DFT results

1. zinc-blende InP (F-43m), Li on In's site, charge -2, Td symmetry: RPBE at r2SCAN's lattice ⟨d(Li–P)⟩ (defect Li, 4 neighbors, 64-site cell, 1 k-point) 2.413 angstrom